DFT results

We ran r2SCAN on Ga$_4$Se$_3$STe$_2$ in Cm and found that its direction-averaged optical dielectric constant is 6.167 and its directionally averaged long-wavelength refractive index is 2.483. We ran r2SCAN on In$_4$LaY in F$\bar{4}$3m and found that its near-Fermi-level density of states (DOS, window half-width ≈ 0.2 eV) is 0.498 states/eV per atom. We ran PBEsol on In$_2$SnTe in I$\bar{4}$2d and found that its G$_{VRH}$ is 15.57 GPa, its VRH Young's modulus is 40.80 GPa, its elastic modulus C$_{11}$ is 48.47 GPa, its elastic modulus C$_{12}$ is 29.95 GPa, its elastic modulus C$_{13}$ is 28.69 GPa and its elastic modulus C$_{33}$ is 50.62 GPa. When Lu$_2$AsTe in R3m is calculated with PBEsol, the K$_0$ is 78 GPa.